Calculated properties

When Co2Mg4YSr (Amm2) (fixed SrYMg4Pt2 cell) is calculated with HSE, the density of electronic states g(E) within roughly 0.2 eV on either side of the Fermi level is 0.466 states/eV per atom, the near-E_F spin polarization is -7.84 % and the maximum local spin moment is 1.966 μ_B. When CsRbNiBr5 (Imm2) (on the lattice of CsRbNiCl5) is calculated with GGA-PBEsol, the density of electronic states g(E) within roughly 0.2 eV on either side of the Fermi level is 0.134 states/eV per atom, the near-E_F spin polarization is 1.34 % and the maximum local spin moment is 0.618 μ_B. When Ta4O5 (I4/m) is calculated with SOGGA, the density of electronic states g(E) within roughly 0.2 eV on either side of the Fermi level is 0.308 states/eV per atom. When Ag3Sr (R-3m) is calculated with GGA-PBEsol, the density of electronic states g(E) within roughly 0.2 eV on either side of the Fermi level is 0.366 states/eV per atom and the avg. Fermi velocity v_F is 8.288 10⁵ m/s. When Ni5Ca (P6/mmm) is calculated with GGA-PBEsol, the density of electronic states g(E) within roughly 0.2 eV on either side of the Fermi level is 1.292 states/eV per atom, the near-E_F spin polarization is -39.76 % and the maximum local spin moment is 0.462 μ_B. When VNb3 (Cmcm) is calculated with vdW-DF2, the density of electronic states g(E) within roughly 0.2 eV on either side of the Fermi level is 1.474 states/eV per atom. When Ni5Co (P-62m) is calculated with MS-B86bl, the density of electronic states g(E) within roughly 0.2 eV on either side of the Fermi level is 1.301 states/eV per atom, the near-E_F spin polarization is -76.44 % and the maximum local spin moment is 1.967 μ_B. We ran HSE12s on Ga3Ni5 (Cmmm) and found that its density of electronic states g(E) within roughly 0.2 eV on either side of the Fermi level is 0.327 states/eV per atom. We ran HSE on Zn4Pd (Immm) (remark: doubtful: it relaxed to a cell whose proportions differ from the given one's by over 8%) and found that its density of electronic states g(E) within roughly 0.2 eV on either side of the Fermi level is 0.253 states/eV per atom. When V2U (Fd-3m) (under uniaxial strain of +1.5% in the [001] direction) is calculated with HISS, the density of electronic states g(E) within roughly 0.2 eV on either side of the Fermi level is 1.205 states/eV per atom, the strain energy is 2.085 meV atom⁻¹ and the applied uniaxial stress (σ > 0 for tension) is 2.765 GPa. When Sn4AuPt2 (R-3m) ((0001) in-plane biaxial strain of +3%, no out-of-plane cell relaxation) is calculated with r²SCAN, the density of electronic states g(E) within roughly 0.2 eV on either side of the Fermi level is 0.335 states/eV per atom, the strain energy is 26.51 meV atom⁻¹ and the average in-plane stress (σ_xx + σ_yy)/2 (tensile > 0) is 5.902 GPa. We ran rev-vdW-DF2 on Sn3S2Te4 (P3m1) and found that its density of electronic states g(E) within roughly 0.2 eV on either side of the Fermi level is 0.477 states/eV per atom.